Cu substituting for Al at the coincidence interface of Al3Sc(111) with N-terminated wurtzite AlN(000-1), substituting on the most compressed Al site, one solute atom per 1.16 nm², matched at 4:13 surface cells, rotated by 13.9°, AlN strained by 3.2% and 3.2% by r²SCAN (remark: not checked against measurements; an idealized interface, with no sites tried inside the AlN) → solute segregation energy, referenced to a substitutional site in bulk Al3Sc (negative values favour segregation) 0.20 eV